First-principles data

Q: What does SevenNet-0 (machine-learned potential) give for Mn3NiTe4 (No. 10)?
A: The ΔEf is -0.1 eV atom⁻¹.